Calculated properties

LiO3Ta [R3c], brittle cleavage parallel to the (10-11) crystallographic plane, LiNbO3 structure type, corrugated cleavage plane, 0.60 Å interlock, both surfaces O-terminated; DFT (r2SCAN) (remark: this cut was chosen for its relaxed work, and a flat one may break fewer bonds); rigid separation energy (at a rigid opening of 0.15 Å) 0.133 J/m²; rigid separation energy (at a rigid opening of 0.3 Å) 0.467 J/m²; rigid separation energy (at a rigid opening of 0.45 Å) 0.922 J/m²; rigid separation energy (at a rigid opening of 0.6 Å) 1.436 J/m²; rigid separation energy (at a rigid opening of 0.66 Å) 1.648 J/m²; rigid separation energy (at a rigid opening of 0.8 Å) 2.139 J/m²
initially clean Al(110) with 17.8 F atoms added per nm², recoil ejection of F from the surface, outermost F atom with 2 F-Al bonds to the surface, recoil along the outward surface normal, 0.90 nm² cell, 0 K; DFT (r2SCAN); mean length of its F-Al bonds to the surface (before the kick) 1.82 Å; Bader charge of the kicked F (before the kick) -0.85 e; mean Bader charge of the Al bonded to it (before the kick) 2.56 e
β-Si3N4 (0001) facet functionalized with NH2 at 6.0/nm² and NH at 6.0/nm², C atom (in a molecule with no bond to the surface; bonded to 2 O and C) of intact adsorbed EtCOOH, adsorption density 0.67 nm⁻²; r2SCAN ΔSCF on r2SCAN+rVV10 geometries (remark: not checked against measurements; less sure, as electrons probably drifted into a level that the hole pulls down); core-level C 1s binding-energy shift (relative to C bonded to 2 O and C in gaseous EtCOOH) -2.28 eV; final-state (screening) part of the C 1s shift (relative to C bonded to 2 O and C in gaseous EtCOOH) -1.25 eV
beta-Ga2O3 [C2/m], Rh on Ga's site, on the Ga site with 6 O neighbours at a mean 2.00 Å, net spin 1 μB at charge +1 and 0 μB at charge 0; DFT (r2SCAN) (remark: such values missed their lab check); emission width at 0 K (electron capture at charge +1) 0.49 eV
fluorine-terminated m-HfO2(001) with a bridging F density of 7.6 nm⁻², Si atom (bonded to 4 H) of intact adsorbed SiH4, adsorption density 0.95 nm⁻²; r2SCAN+rVV10 (remark: one of several forms of this termination; the surface is metastable, as it has a lower form); shortest bond length Si-H 1.47 Å; longest bond length Si-H 1.50 Å; height above the adsorbate-free surface's top heavy atom 2.0 Å
monoclinic O2Zr, C_O center, on O bonded to 4 Zr at 2.21 Å on average, magnetization 0 μB per cell at charge 0 and 1 μB per cell at charge -1, not the lowest-energy form at charge 0; DFT (r2SCAN) (remark: one charge is never the lowest (negative U); a lower electronic state was found; one vibration describes it poorly; such values missed their lab check); Huang Rhys factor (charge 0, from the geometry of charge -1) 26; effective phonon energy (charge 0, along the 0/-1 configuration coordinate) 43 meV; effective phonon energy (charge -1, along the 0/-1 configuration coordinate) 38 meV
interstitial O near SiO2 on the (0001)/(000-1) faces of 4H-SiC, model 3, Si-face 4H-SiC(0001)/SiO2 interface 1, 4.6 Å on the 4H-SiC side, 1 C + 1 Si coordination for charge 0, 3 Si coordination for charge -2; hybrid DFT (HSE06) (remark: one site in one model); net spin moment (charge state 0) 0.00 μB; length of the O atom's shortest bond, to C (charge state 0) 1.389 Å; intrinsic atomic orbital (IAO) charge of the O atom (charge state 0) -0.67 e
thermal ALD of Mo2N on Mo/N-terminated β-Mo2N(001) from MoO2Cl2, then NH3, doses: 10 Pa for 2 s then 100 Pa for 10 s, with 5 s purges; a mean-field microkinetic model on RPBE//rev-vdW-DF2 (worse than guessing on published processes) (remark: this model missed its lab check; the model lacks some of a nitride's states, so a lack of growth may be false; saturation is unsure, as dense layers rebuild the surface; no growth of Mo2N; that may be false, as this functional puts deposition too far uphill); net Mo growth per cycle (100 °C) 0.00 atoms/nm²; net N growth per cycle (100 °C) 0.00 atoms/nm²; net Mo growth per cycle (200 °C) 0.00 atoms/nm²; net N growth per cycle (200 °C) 0.012 atoms/nm²; net Mo growth per cycle (300 °C) 0.00 atoms/nm²; net N growth per cycle (300 °C) 0.00 atoms/nm²
SiI3* → SiI2* + I* on the Si-terminated (10-11) surface of hexagonal MoSi2; r2SCAN+rVV10//rev-vdW-DF2 (remark: the same calculation in rev-vdW-DF2 missed its lab check; the surface itself rearranges; an adsorbate has partly split; further bonds break past the saddle); activation barrier from the adsorbed reactant 0.09 eV
hafnon (HfO4Si), Mn_Hf center, charge +2, spin 5/2, about Cs symmetry, nucleus: Si with 4 O at 1.60 to 1.64 Å, 3.51 Å from the atom with the most spin; hybrid DFT (HSE06) (remark: the isotropic part lacks core polarization); principal ²⁹Si hyperfine value (smallest in size) 8.69 MHz; principal ²⁹Si hyperfine value (middle in size) 9.35 MHz; principal ²⁹Si hyperfine value (largest in size) 10.1 MHz
gaseous Mo(NH2O)(acac)2(OH), acac: acetylacetonate; ωB97M-V//ωB97X-D3(BJ); ground-state spin multiplicity 3
amorphous indium gallium zinc oxide with an atomic ratio of In:Ga:Zn = 1:2:1, O atom (bonded to 2 In, 1 Ga and 1 Zn; 2.50 Å from the defect) at interstitial H (charge +1; as a hydroxyl; nearest metals Ga at 2.4 Å, Ga at 2.8 Å, Ga at 2.8 Å, Zn at 2.8 Å and Ga at 2.9 Å); DFT (r2SCAN) (remark: not checked against measurements; a learned potential made the glass; includes a lasting rearrangement of the glass; without the cell's charged background, about 0.2 eV higher per unit of positive charge; with the core hole its sign may differ); initial-state O 1s binding-energy shift (relative to its element's mean in the defect-free film) -0.45 eV; initial-state O 1s binding-energy shift (relative to the same atom without the defect) -0.39 eV
amorphous ternary oxide containing gallium and zinc in a mole ratio of 5 to 1, Ga atom (bonded to 5 O at 1.85 to 2.25 Å), melt-quench model no. 5, without defects; r2SCAN with semicore states (remark: such values missed their lab check; a learned potential made the glass; the sign means little, as η is near 1); quadrupole coupling C_Q of ⁷¹Ga 21.7 MHz
AuAl2 [Fm-3m], Ar trapped at a vacancy of Au; PBEsol on rescaled r2SCAN geometries (remark: not checked against measurements); log10 of the vacancies per host atom needed to trap half of the Ar (100 °C) -26.0; log10 of the vacancies per host atom needed to trap half of the Ar (400 °C) -15.2; log10 of the vacancies per host atom needed to trap half of the Ar (800 °C) -10.1
a free-standing (001) film of 6 cation layers cut from polar orthorhombic (Pca21) HfO2, polar axis c, 1×2 cell, with 2 × (OH⁻ added on the positive face and H⁺ added on the negative face), doped with 2 In for Hf and 1 O vacancy per 52 Å² cell, dopants in the outermost cation layer at the polarization's positive face; r2SCAN+rVV10 (remark: not checked against measurements; includes a lasting rearrangement of the host); mean change on doping in the bond vectors of cation layer 1 (counted from the polarization's positive face) 0.72 Å; mean change on doping in the bond vectors of cation layer 2 (counted from the polarization's positive face) 0.19 Å; mean change on doping in the bond vectors of cation layer 3 (counted from the polarization's positive face) 0.06 Å; mean change on doping in the bond vectors of cation layer 4 (counted from the polarization's positive face) 0.03 Å; mean change on doping in the bond vectors of cation layer 5 (counted from the polarization's positive face) 0.01 Å; mean change on doping in the bond vectors of cation layer 6 (counted from the polarization's positive face) 0.01 Å
Mo(PhEt)2 adsorbed on Mo(111), PhEt: ethylbenzene; r2SCAN+rVV10//rev-vdW-DF2 (remark: the same calculation in rev-vdW-DF2 missed its lab check on binding energies; an adsorbate's ring lies on the surface, and has nearly left its metal; some starts fell apart, so it may be short-lived); harmonic free energy of adsorption at 10 Pa (200 °C) -1.76 eV; harmonic free energy of adsorption at 10 Pa (300 °C) -1.47 eV; harmonic free energy of adsorption at 10 Pa (400 °C) -1.19 eV
P on the Ru site at the coincidence interface between RuAl(110) and N-terminated TiN(111), one impurity atom per 1.64 nm², near-coincidence match of 13:21 surface cells, in-plane rotation 11.3°, misfit accommodated by straining TiN 1.7% and -1.2%; RPBE (remark: the same calculation in r2SCAN missed its lab check; an idealized interface, with no sites tried inside the TiN); Rice-Wang change in the work of separation per solute atom (negative if embrittling) (solute on the TiN fracture surface) -0.82 eV
ScF3(100) at its fivefold site, ligand transfer F* + SiCl(CH3)3 → Cl* + SiF(CH3)3, which hands Cl to a top Sc atom (originally bonded to 5 F), 1.62 nm² cell; ωB97M-V//r2SCAN+rVV10 (remark: r2SCAN+rVV10 missed its lab check on barriers); activation barrier (from the adsorbed state) 0.65 eV; transition-state energy (relative to the separated reactants) -0.43 eV; reverse barrier (from the adsorbed products) 0.81 eV
fluorinated rutile SnO2(110), with 4.7 terminal F and 4.7 bridging F per nm², etch step *SnF2 + HCl(g) → *SnF2-Cl + H (on 1 O) (HCl splitting its H-Cl bond), at a site with one Sn that starts bonded to O at 2.02, O at 2.02, O at 2.03, O at 2.03, F at 2.08 and F at 2.08 Å, 1.29 nm² cell; r2SCAN+rVV10 (remark: sensitive to the slab's thickness); Sn-Cl distance at the transition state (a bond that the reaction forms) 2.59 Å; Cl-H distance at the transition state (a bond that the reaction breaks) 1.63 Å; lower bound on the transition state's imaginary frequency 420 cm-1
gaseous Mn(O2CH)2, name: bis(formato)manganese; CCSD(T)//ωB97X-D3(BJ) (remark: not checked against measurements; a ground state's spin is unsure); adiabatic electron affinity 0.57 eV; anion vertical detachment energy 1.74 eV
V_O + H near the interface of a-La2O3 on a-SiO2, at a depth of 6.1 Å in amorphous La2O3 from interface 1; DFT (r2SCAN) (remark: one site in one model; a metastable level in HSE06; the passivant doesn't stay bonded at the defect; includes a wider rearrangement of the stack; its depth differs with its charge; the same calculation in HSE06 missed its lab check); transition level above valence band of amorphous La2O3 (+2/+1) 1.66 eV
Al3GaP4 [P-43m], Au_Ga center, alloy with ordered site occupancies; r2SCAN with HSE06 band edges (remark: spin-orbit coupling matters here, and is left out; less sure for a partly filled d or f shell); transition level above valence band (+1/0) 0.31 eV; transition level below conduction band (+1/0) 2.00 eV; transition level above valence band (0/-1) 1.00 eV; transition level below conduction band (0/-1) 1.30 eV; transition level above valence band (-1/-2) 1.45 eV; transition level below conduction band (-1/-2) 0.86 eV
isolated Au adatom at the B-type step (triangular microfacet) on Zr(0001); transition-state theory on RPBE with PBEsol's prefactor (remark: the same calculation in r2SCAN+rVV10 missed its lab check on barriers; the program warned about an electronic state; the slab's magnetism may be an artefact); rate per path of hopping along the step's foot (25 °C) 1.2e+07 s⁻¹; rate per path of hopping along the step's foot (100 °C) 1.1e+08 s⁻¹; rate per path of hopping along the step's foot (250 °C) 1.5e+09 s⁻¹; rate per path of hopping along the step's foot (400 °C) 6.4e+09 s⁻¹
HfZrO4 [Pc], F on O's site next to Ga on Hf's site, polar orthorhombic phase, Hf and Zr in alternate (001) planes, charge -1, spin 1/2, on the O site with 2 Hf and 1 Zr at a mean 2.11 Å, about C1 symmetry, nucleus: Hf with 7 O at 2.04 to 2.26 Å, 3.5 Å from the atom with the most spin; hybrid DFT (HSE06) (remark: this charge is never the stable one; the isotropic part lacks core polarization); isotropic ¹⁷⁷Hf hyperfine coupling a 5.95 MHz; axial ¹⁷⁷Hf hyperfine coupling b (A∥ = a + 2b) 0.57 MHz